First-principles data

According to DFT-r2SCAN, an O atom (bonded to 2 In and 1 Ga at 1.82 to 2.11 Å) (the higher in coupling of 2 such) in low-density amorphous structure of InGaZnO4 at 4.75 grams per cubic centimetre (defect-free quenched configuration #5) (remark: such values missed their lab check; a learned potential made the glass) has an electric quadrupole coupling constant C_Q of the O-17 nucleus of 5.26 MHz and an asymmetry parameter η of the electric field gradient tensor of 0.53.